Simulation summary

| Formula | Symmetry | System | Method | Remark | Result |
|---|---|---|---|---|---|
| F-substituted rutile GeO2(110) (initially bare, 2.8 O/nm² replaced, 2 F per O) | - | reaction O(surface) + 2 HF(g) → 2 F(surface) + H2O(g), 1.07 nm² surface cell | RPBE//r2SCAN+rVV10 | not checked against measurements; sensitive to the slab's thickness | mean energy change of the reaction on going from zero to this coverage -0.93 eV; mean ΔE_rxn from 1.9 nm⁻² up to this coverage -0.79 eV |
| cubic ZnS (F-43m) with Br on 3.12% of the S sites (8.0×10²⁰ cm⁻³) | - | periodic array of neutral dopants, at the undoped r2SCAN lattice, no spin-orbit coupling | HSE06 on r2SCAN geometries | this method missed its lab check | calculated change in the gap between the host-like VBM and CBM on doping -0.086 eV |
| rutile SnO2 | P4_2/mnm, tetragonal | Al replacing Sn adjacent to Sb replacing Sn, charge +1, spin 1/2, about C1 symmetry, nucleus: O with 1 Al at 2.12 Å and 2 Sn at 2.22 Å, with the most spin | hybrid DFT (HSE06) | - | ¹⁷O HFC principal value Aii (lowest in magnitude) 76.7 MHz; principal component of A(¹⁷O) with the second-largest magnitude 78.6 MHz; largest-magnitude principal value of the ¹⁷O hyperfine tensor -312 MHz; core-polarisation term of the isotropic ¹⁷O HFCC 113 MHz |
| AlN (wurtzite), Ca content 8.33% and Ti content 8.33% of cation sites | - | (0001) thin film under -2% biaxial strain, one quasirandom Al40Ca4Ti4N48 supercell | HSE06 on r2SCAN+rVV10 geometries | this method missed its lab check | calculated band gap (counting any defect levels) 2.93 eV |
| hydroxylated monoclinic HfO2(-111), with 2.3 terminal OH and 2.3 bridging OH per nm², then modified (OH replaced by F: 3.1 per nm²) | - | recoil ejection of HfF from the surface, kick along the outward normal to the group HfF as a whole, which has 5 Hf-O and 1 Hf-F bonds to the surface and whose Hf lies 1.85 Å below the highest atom, 1.31 nm² cell at 0 K, one trajectory after a recoil of 22.6 eV, the departing fragment being the kicked atoms with any ligands that hung on them, less any that have broken away | r2SCAN molecular dynamics | may be off, as the trajectory didn't conserve energy well | m_sph of the departing fragment at t = 11.8 fs 0.00 Bohr magnetons; m_sph of the departing fragment at t = 22.3 fs 0.00 Bohr magnetons; m_sph of the departing fragment at t = 35.8 fs 0.00 Bohr magnetons; m_sph of the departing fragment at t = 49.3 fs 0.00 Bohr magnetons; m_sph of the departing fragment at t = 65.8 fs 0.00 Bohr magnetons; m_sph of the departing fragment at t = 86.8 fs 0.00 Bohr magnetons |
| a-In2O3 | - | O atom (bonded to 3 In; 2.85 Å from the defect) at interstitial H (charge -1; as a hydroxyl; nearest metals In at 2.7 Å, In at 2.8 Å, In at 2.9 Å, In at 3.2 Å and In at 3.7 Å) | LAK on r2SCAN geometries | such values missed their lab check; a learned potential made the glass; metals trap two of the electrons, and in HSE06 such forms are almost never as stable as charge +1 | C_Q(¹⁷O) 4.20 MHz |
| Ru diffusion along the coincidence interface of Mo(001) with TiN(001) | - | matched at 8:9 surface cells, rotated by 45°, TiN strained by -0.7% and -0.7% | DFT (PBEsol) | the same calculation in r2SCAN missed its lab check; an idealized interface | energy of Ru in the substitutional position above its ground-state configuration there 0.00 eV; energy of substitutional Ru paired with an Mo-site vacancy, relative to the lowest-energy Ru state there 0.81 eV; ΔE of the Ru interstitial or interstitialcy vs. the most stable Ru configuration there 2.03 eV |
| an N vacancy near the interface of Si3N4 on Si(001) | - | 2.3 Å into the amorphous Si3N4 from interface 2, at a site bonded to 3 Si | HISS | one site in one model; includes a wider rearrangement of the stack; the carrier is trapped on other atoms nearby; its rebonding leaves an atom further out short of a bond; the same calculation in HSE06 missed its lab check | E(+1/0) − EV, with EV of Si 0.95 eV; E(0/-1) − EV, with EV of Si 1.19 eV |
| gaseous RhCl(CO)2 | - | partial pressure 10 Pa in 100 Pa of N2 | unimolecular rate theory on ωB97M(2)//PBE0-D3(BJ) | the same calculation in ωB97M-V missed its lab check on main-group rates; faster routes may be missing | upper bound on the total one-step unimolecular decomposition rate constant, as log10(k/s⁻¹), at 100 °C -12.8; upper bound on the total one-step unimolecular decomposition rate constant, as log10(k/s⁻¹), at 200 °C -6.1; upper bound on the total one-step unimolecular decomposition rate constant, as log10(k/s⁻¹), at 300 °C -1.8; upper bound on the total one-step unimolecular decomposition rate constant, as log10(k/s⁻¹), at 400 °C 1.2; temperature where the upper bound to the summed rate of one-step unimolecular decomposition pathways equals 0.01 s⁻¹ 295 °C |
| interstitial H in amorphous In-Hf oxide (In:Hf = 5:1) | - | mean over sites, Fermi level at the conduction band minimum, against ½H2 | hybrid DFT (HSE06) | a learned potential made the glass; not checked against measurements | defect formation energy, q = +1 -0.67 eV; defect formation energy ΔEf(q = -1) with q = -1 limited to hydride geometries 1.13 eV |
| GaN | - | Ca replacing Ga adjacent to Li replacing Ga, charge -2, spin 1/2, about Cs symmetry, nucleus: Ca with 5 N at 2.19 to 2.93 Å, part of the defect, 2.19 Å from the atom with the most spin | DD-PBE0 on HSE06 geometries | the isotropic part lacks core polarization | isotropic ⁴³Ca hyperfine coupling a -21.8 MHz; anisotropic ⁴³Ca hyperfine constant b (A∥ = a + 2b) -6.81 MHz |
| NbSi2 | P6_222, hexagonal | Ir replacing Nb | PBEsol on r2SCAN geometries | not checked against measurements | solution energy of Ir relative to bulk Ir and bulk Nb 1.19 eV |
| gas-phase dissociative electron attachment e⁻ + GeMe3(O2CH) → GeMe3⁻ + O2CH | - | - | CCSD(T)//ωB97X-D3(BJ) | not checked against measurements | thermochemical threshold at 0 K 3.49 eV |
| isolated Ag adatom on clean β-Si3N4(0001) | - | - | transition-state theory on PBEsol | the same calculation in r2SCAN+rVV10 missed its lab check on barriers; it lies within the top layers, so is no ordinary adatom; the surface is metastable, as it has a lower form; the prefactor is assumed, and may be tenfold off | rate constant k_hop(25 °C) per path, easiest direction 0.011 s⁻¹; rate constant k_hop(100 °C) per path, easiest direction 13 s⁻¹; rate constant k_hop(250 °C) per path, easiest direction 42000 s⁻¹; rate constant k_hop(400 °C) per path, easiest direction 4.1e+06 s⁻¹ |
| the aqueous equilibrium [Bi(C6H5O2)(H2O)6]²⁺ ⇌ [Bi(C6H4O2)(H2O)3]⁺ + 3 H2O + H⁺ | - | ligand, in any protonation state: catecholate | PBE0-D3(BJ)/SMD//B3LYP-D4 with no outer waters and a literature proton hydration energy | the same calculation in ωB97M-V/SMD missed its lab check; the method's mean absolute error on like measurements is 4.1 log units | −log₁₀ Ka (T = 25 °C) -7.0 |
| MoO2Br2* on CH3-precovered Mo(321), 7.2 CH3 nm⁻² | - | surface cell area 1.11 nm² | optB88-vdW//rev-vdW-DF2 | the same calculation in rev-vdW-DF2 missed its lab check on clean surfaces; the layer rearranges into a higher form than its reference, and a lower one may exist; the search may have missed a lower arrangement of the layer | adsorption energy ΔE_ads (exothermic negative) -3.49 eV |
| (001) slab of Hf0.5Zr0.5O2 in the monoclinic P21/c phase between shorted Ir(110) capacitor plates | - | 8 cation planes thick, ordered alloy, clamped to the polar phase's lattice, twofold axis a along the polar phase's long axis, fcc Ir strained to fit the film, abrupt single-domain model | LDA on r2SCAN+rVV10 geometries | not checked against measurements | magnitude of the out-of-plane electric field in the film 0.0 MV/cm |
| zinc-blende InP | F-43m | Cd on In's site next to Cd on In's site, charge -1, spin 1/2, about C2v symmetry, nucleus: In with 4 P at 2.52 to 2.57 Å, 2.52 Å from the atom with the most spin, mean of 2 alike | DD-PBE0 on HSE06 geometries | probably depends on the cell's size; the isotropic part lacks core polarization | isotropic hyperfine coupling constant a_iso for ¹¹⁵In -59.6 MHz; axial component of the ¹¹⁵In hyperfine tensor, (A∥ − a_iso)/2 -1.31 MHz |
| reactant complex of the gas-phase protolysis Co(EtCp)2 + HCOOH → Co(EtCp)(HCOO) + EtCpH | - | doublet; EtCpH: 1-ethylcyclopentadiene | PW6B95-D3(BJ)//ωB97X-D3(BJ) | not checked against measurements | 298 K enthalpy referenced to the isolated reactants -23.2 kJ mol⁻¹ |
| Ru | P63/mmc | ordered alloy with W on 1 of 16 Ru sites, neutral Ru15W cell of symmetry P-6m2, in tension along [0001], other stresses relaxed | DFT (r2SCAN) | - | strain energy at 1% tensile strain 2.4 meV atom⁻¹; strain energy at 2.5% tensile strain 14.8 meV atom⁻¹; strain energy at 5% tensile strain 56.5 meV atom⁻¹; strain energy at 7.5% tensile strain 120.7 meV atom⁻¹; strain energy at 10% tensile strain 202.8 meV atom⁻¹; strain energy at 11.2% tensile strain 248.9 meV atom⁻¹ |
| reactant complex (RC) of the protolysis Al(CH3O)(CH3)2(g) + CH3OH(g) → Al(CH3O)2(CH3)(g) + CH4(g) | - | multiplicity: singlet | PBE0-D3(BJ)//ωB97X-D3(BJ) | not checked against measurements | 298 K enthalpy referenced to the isolated reactants -80.5 kJ mol⁻¹ |
| gaseous PH(OMe) | - | name: hydrido(methoxo)phosphorus | G0W0@ωB97X-D3(BJ)//ωB97X-D3(BJ) | not checked against measurements | ionisation energy of occupied level 1, counted from the highest, degenerate levels grouped 8.3 eV; ionisation energy of occupied level 2, counted from the highest, degenerate levels grouped 10.4 eV; ionisation energy of occupied level 3, counted from the highest, degenerate levels grouped 10.9 eV; ionisation energy of occupied level 4, counted from the highest, degenerate levels grouped 11.8 eV; ionisation energy of occupied level 5, counted from the highest, degenerate levels grouped 12.6 eV; ionisation energy of occupied level 6, counted from the highest, degenerate levels grouped 13.3 eV |
| the reaction Al(CH3)2Cl* → Al(CH3)2* + Cl* on Al/Ru-terminated RuAl(110) | - | - | harmonic transition-state theory on rev-vdW-DF2 | this method missed its lab check on barriers; it probably has a faster way to split; no saddle, as the path falls straight to the products | 200 °C forward rate constant, log10(k/s⁻¹) 13.0; 300 °C forward rate constant, log10(k/s⁻¹) 12.9; 400 °C forward rate constant, log10(k/s⁻¹) 12.8; common logarithm of the rate constant of the back reaction in s⁻¹ per site, at 300 °C and unit coverages 11.7; log10 of the reactive sticking probability at 300 °C 0.0 |
| CH3NH2 adsorbed on the (10-11) facet of Ni2Al3 with Al as the terminating layer | - | - | r2SCAN+rVV10//rev-vdW-DF2 | the same calculation in rev-vdW-DF2 missed its lab check | adsorption energy ΔE_ads (exothermic negative) -1.41 eV; formation energy referenced to gas-phase CH4, NH3 and H2 -0.27 eV |